Calculated properties

At the GGA-PBE level, ruthenium palladium nickel silicide (RuPd2NiSi8) (Cm) shows a calculated band gap of 0.00 eV.